Simulation summary

Crystal	Symmetry	Case	Functional	Remark	Result
Co2PAs2Cl	P21	+2.4% shear strain between [001] and [010]	DFT (PBEsol)	-	average nearest-neighbor distance 2.265 Å; shortest As nearest-neighbour distance 2.233 Å; longest As–neighbour distance in the first coordination sphere 2.596 Å
Al2Se2Te	R3m	on the lattice of Ga2Se2Te	PBE+D3(BJ)	-	average nearest-neighbor distance 2.604 Å; mean Al-site bond distance (CN = 6) 2.667 Å
Mg3ZnO4	R-3m	-2.25% biaxial strain in the (10-10) plane, other dimensions held	DFT (PBEsol)	-	average nearest-neighbor distance 2.068 Å; shortest Zn nearest-neighbour distance 2.097 Å; longest Zn–neighbour distance in the first coordination sphere 2.124 Å
Nb3N5	Cmcm	+3.6% uniaxial strain along [100], other dimensions held	DFT (PBE)	-	average nearest-neighbor distance 2.017 Å; shortest N nearest-neighbour distance 1.941 Å; longest N–neighbour distance in the first coordination sphere 2.331 Å
NbO2	-	2D form, +1.6% uniaxial strain along the shortest lattice vector, other dimensions fixed	DFT (PBEsol)	doubtful: the cells may differ in a second way, such as a distortion that only some of them made, so their differences needn't come from the stated change	average nearest-neighbor distance 2.062 Å; shortest O nearest-neighbour distance 2.062 Å; longest O–neighbour distance in the first coordination sphere 2.094 Å
Mg2PtGa	F-43m	on the lattice of Li2PtGa	DFT (PBE)	-	average nearest-neighbor distance 2.637 Å; mean Mg-site bond distance (CN = 8) 2.637 Å
Hf3S2Se2Te2	-	sheet, +0.5% biaxial strain in its plane	DFT (PBEsol)	-	average nearest-neighbor distance 2.614 Å; out-of-plane distance between the outermost atoms 3.841 Å; shortest Te nearest-neighbour distance 2.867 Å; longest Te–neighbour distance in the first coordination sphere 2.889 Å
ordered ZnSn0.25Ge0.25Si0.5N2	#1	-3% strain along the [100] axis, no transverse cell relaxation	DFT (PBE)	-	average nearest-neighbor distance 1.852 Å; shortest Sn nearest-neighbour distance 2.018 Å; longest Sn–neighbour distance in the first coordination sphere 2.059 Å